First-principles data

r²SCAN+rVV10 run on clean Ru(0001) surface, band of the antisymmetric deformation of CH3 bonded to Si (mixed with the antisymmetric deformation of CH3 bonded to Ru and Si; 2 modes per cell) at the reacting site before the step Cl* + SiMe3* → SiMe3Cl (earlier: SiMe3Cl dissociates at its bond to Cl), 1.0 nm² cell (remark: not checked against measurements) finished: infrared band strength per cell for out-of-plane polarisation = 0.4 km/mol
RPBE on rescaled r²SCAN geometries run on added boron atom in amorphous WN, in one cell, at the highest saddle of the easiest endless path, with nearby atoms N 1.48, N 1.50, W 2.14, W 2.31, W 2.60 Å away, without zero-point energy (remark: not checked against measurements; a most stable site has a host atom moved to another place, and a lower one may have been missed; for H in metallic glasses such barriers are mostly above the measured ones; a learned potential made the glass) finished: diffusion barrier = 2.55 eV
r2SCAN run on amorphous oxide of Ga and Zn in the atomic ratio 2:1, H atom (neighbours Ga at 1.69 Å (which has 3 O), Ga at 1.74 Å (3 O); nearest O at 2.60 and 2.63 Å) at an O vacancy holding one H (charge 0; as H on metal; the missing O was bonded to 2 Ga and 1 Zn; nearest metals Ga at 1.8 Å, Ga at 1.8 Å, Zn at 2.2 Å, Ga at 3.0 Å and Zn at 3.1 Å) (remark: a learned potential made the glass; this form is never the stable one in HSE06) finished: s-channel spin population in the atom's projector augmented-wave sphere = 0.000 electrons
RPBE run on single Au atom adsorbed on Mo(110) at a biaxial strain of −3% (remark: the same calculation in r2SCAN+rVV10 missed its lab check on metal adatoms) finished: energy change on adsorbing an isolated atom on the surface (negative if bound) = -3.124 eV
LAK on r²SCAN geometries run on amorphous-phase Ga2O3, Ga atom (bonded to 4 O; 3.68 Å from the defect) at an O vacancy (charge +2; the missing O was bonded to 3 Ga; nearest metals Ga at 2.3 Å, Ga at 2.3 Å, Ga at 2.5 Å, Ga at 3.1 Å and Ga at 3.1 Å) (remark: such values missed their lab check; a learned potential made the glass) finished: nuclear quadrupole coupling constant C_Q of ⁷¹Ga = -17.6 MHz
HISS run on an O vacancy near the interface of SiO2 on the polar faces of GaN, 3.0 Å into the amorphous SiO2 from interface 1, the Ga face, (0001), of GaN against SiO2, total charge 0, reaction: among the atoms of Si-Si + a free H atom, a step that breaks Ga-O and forms Si-H (remark: one path at one site in one model; the start was held apart, and is no minimum; not checked against measurements) finished: reaction energy (negative = exothermic) = -0.70 eV
rev-vdW-DF2 run on Pt6 cluster adsorbed on monolayer MoTe2, unreacted with the surface (remark: the same calculation in r2SCAN+rVV10 missed its lab check; rests on an intact structure that is metastable against reacting with the surface; the flat form isn't level) finished: energy difference between heaped or upright and flat-lying structures (former minus latter) = -0.61 eV
ωB97X-D3(BJ) run on the gas-phase protolysis Sc(Me-amd)3 + HI → Sc(Me-amd)2I + HMe-amd, HMe-amd: N,N'-dimethylacetamidine, Me-amd: N,N'-dimethylacetamidinate finished: molar reaction entropy Δ_rS at T = 298 K and p = 1 bar = 52.7 J/(mol K), zero-point energy correction to the reaction enthalpy = 17.8 kJ/mol